Simulation summary

wurtzite InAs (P63mc, #186), biaxially strained by +1% in the (0001) plane by PBEsol -> energy relative to the unstrained cell 1.724 meV/atom, mean in-plane stress, positive in tension 1.154 GPa
W6Ag (Fmmm), +0.8% biaxial strain in the (100) plane by GFN1-xTB (tight binding) -> energy relative to the unstrained cell 1.979 meV/atom, mean in-plane stress, positive in tension 1.930 GPa
cubic BaCl2, +1.5% strain along [001], no Poisson relaxation by PET-MAD-S 1.6 (machine-learned potential) -> energy relative to the unstrained cell 1.248 meV/atom, uniaxial stress, positive in tension 0.786 GPa
cubic SrTiO3, biaxially strained by -0.75% in the (001) plane by rigid-ion Morse (force field) -> energy relative to the unstrained cell 1.114 meV/atom, mean in-plane stress, positive in tension -1.996 GPa